Computed values

| crystal | system | functional | remark | log₁₀(k / s⁻¹), barrier crossed from an intermediate, 300 °C | log₁₀(k / s⁻¹), barrier crossed from an intermediate, 400 °C |
|---|---|---|---|---|---|
| SiO$_2$(101) (α-cristobalite, 4.9 single silanols/nm²) | reaction In-O-H* + SiCl4 → In-O-SiCl3* + HCl (next cycle's ligand exchange; following O-H* + InMe3 → O-InMe2* + CH4 and then O-InMe2* + H2O → O-InMe(OH)* + CH4 and then O-InMe(OH)* + H2O → O-In(OH)2* + CH4; the grafted In is bonded to one O and one OH of the surface), simulation cell of area 1.63 nm² | transition-state theory on HSE06-D3(BJ)//r2SCAN+rVV10 | r2SCAN+rVV10 missed its lab check on barriers; a lower path may exist; other bonds change too; the starting surface has a lower form | 2.6 | 4.0 |